DFT results

[r2SCAN on HSE06 geometries] 4H-silicon carbide (P6_3mc), Ti interstitial defect, 4H polytype, charge +1, spin 3/2, about C3v symmetry, nucleus: C with 4 Si at 1.84 to 1.98 Å and 1 Ti at 2.12 Å, 2.12 Å from the atom with the most spin, mean of 3 alike (remark: in a test radical the isotropic part was over 25% off the all-electron value): ¹³C Fermi contact term a = 0.48 MHz, axial component b of the carbon-13 hyperfine tensor (A∥ = a + 2b) = -1.35 MHz